{"compound": "gallium(III) antimonide", "space_group": "F-43m, #216", "system": "struck Ga lattice atom, PKA bonded to 4 Sb, 144-atom supercell, T = 0 K, recoil about 3° off [111] and 3° from the direction to a bonded neighbor, impact parameter 0.1 Å with the Sb atom 2.6 Å ahead, single trajectory at a PKA energy of 14.3 eV", "method": "r2SCAN molecular dynamics", "remark": "the pseudopotentials are a few % off in the closest collision", "primary knock-on atom (PKA) kinetic energy Ek at a simulation time of 58.69 fs [eV]": 2.13, "primary knock-on atom (PKA) kinetic energy Ek at a simulation time of 86.17 fs [eV]": 1.76, "primary knock-on atom (PKA) kinetic energy Ek at a simulation time of 134.44 fs [eV]": 1.19, "primary knock-on atom (PKA) kinetic energy Ek at a simulation time of 193.45 fs [eV]": 0.61, "primary knock-on atom (PKA) kinetic energy Ek at a simulation time of 290.95 fs [eV]": 0.34, "primary knock-on atom (PKA) kinetic energy Ek at a simulation time of 434.54 fs [eV]": 1.86}